[r2SCAN+rVV10] Ca2Br3Cl in #12: centre-to-centre layer separation in the crystal = 6.08 Å, d_min (interlayer, atom to atom) = 3.90 Å
[r2SCAN+rVV10] WSeS (tungsten sulfoselenide) in #164: centre-to-centre layer separation in the crystal = 6.41 Å, d_min (interlayer, atom to atom) = 3.62 Å